DFT results

1. ZrMoNiSi3 (space group Amm2), on the lattice of ZrHfNiSi3: r²SCAN density of states within about 0.2 eV of the Fermi level 0.497 states/eV per atom
2. hexagonal In2ZnPt (space group P6_3/mmc): GGA-PBEsol lowest optical phonon at the zone centre (negative if imaginary) 34.77 cm⁻¹
3. trigonal Zr3Se4Te2 (space group P-3m1): rVV10 density of states within about 0.2 eV of the Fermi level 0.227 states/eV per atom, shear modulus (Hill average) 19.62 GPa, Young's modulus (Hill average) 48.95 GPa, elastic constant C11 86.13 GPa, elastic constant C12 20.18 GPa, elastic constant C13 13.57 GPa
4. rhombohedral PbNiO3 (space group R-3): r²SCAN (remark: doubtful: two programs disagree under PBEsol) calculated band gap 1.14 eV